At the r2SCAN meta-GGA level, PtPdGe4 in No. 123 (constrained to the PtPdSn4 lattice) shows a lowest optical phonon at the zone centre (negative if imaginary) of 25.73 cm⁻¹.
According to r2SCAN meta-GGA, Be4Si3CN8 in No. 5 has a formation energy of -1.04 eV/atom.
At the r2SCAN meta-GGA level, CoBiSe in No. 31 shows a density of states within about 0.2 eV of the Fermi level of 0.306 states/eV per atom.
At the r2SCAN meta-GGA level, Sc6NiRu2Ir3 in No. 12 ([010] axis strained uniaxially by +2%) shows a longest distance from Ir to its first shell of neighbours of 2.780 Å and a mean transverse strain of -0.537 %.
At the LDA (VWN) level, HfNF in No. 166 shows a mean electron effective mass of 1.01 m_e.
According to HSE06 hybrid DFT, MgScInGa in No. 47 (remark: without LO-TO splitting) has a highest zone-center phonon frequency of 283 cm-1.
At the PET-OMat-S+D3(BJ) (machine-learned potential) level, BeZn3S4 in No. 215 shows a formation energy of -0.93 eV/atom.
According to GGA-PBEsol, Sr2FeCuO6 in No. 148 (constrained to the Sr2FeAuO6 lattice) has a lowest optical phonon at the zone centre (negative if imaginary) of 65.59 cm⁻¹.
According to r2SCAN meta-GGA, Ta2Li in No. 11 (at 10 GPa) has a longest distance from Li to its first shell of neighbours of 3.404 Å and a change in volume of -10.95 %.
According to RS-DDH, ordered Rb2S0.5Se0.5 in No. 166 (constrained to the Cs4SSe lattice) has a calculated smallest direct gap of 3.500 eV.
According to HSE06 hybrid DFT, YPdMgGe2 in No. 119 has a density of states within about 0.2 eV of the Fermi level of 0.180 states/eV per atom, a shear modulus (Hill average) of 54.95 GPa, a Young's modulus (Hill average) of 138.3 GPa, an elastic constant C11 of 152.3 GPa, an elastic constant C12 of 63.00 GPa and an elastic constant C13 of 64.08 GPa.
According to M05-2X, Mg3Sn3Zn2O8 in No. 99 has a calculated smallest direct gap of 5.156 eV.